Computed values

[r2SCAN+rVV10 shifted to the HSE06 gap] Na4Ac3NpS8 (R-3m): refractive index extrapolated to infinite wavelength = 2.19, optical dielectric constant = 4.80, 589 nm refractive index = 2.34, static electronic birefringence = 0.157, double refraction for 589 nm light = 0.258, photon energy hν at the 1 per micron onset of direct absorption = 2.33 eV